compound & space group & case & theory & result & experiment \\
\hline
TaOS & Cmmm & at 2 GPa & GGA-PBE & a 6.763 Å; cell length b 8.556 Å; cell length c 3.200 Å; calculated density 8.214 g cm⁻³; average nearest-neighbor distance 2.185 Å; distance from tantalum to the closest atom in its first coordination shell 2.052 Å & - \\
orthorhombic ZnSiO$_3$ (zinc metasilicate) & Pnma & - & GGA-PBEsol & calculated density 5.647 g cm⁻³; average nearest-neighbor distance 1.836 Å; a 4.919 Å; cell length b 7.010 Å; cell length c 4.825 Å; shortest Zn nearest-neighbor distance 1.995 Å & ZnSiO3 (amorphous): density 3.86 g/cm³ (glass) \\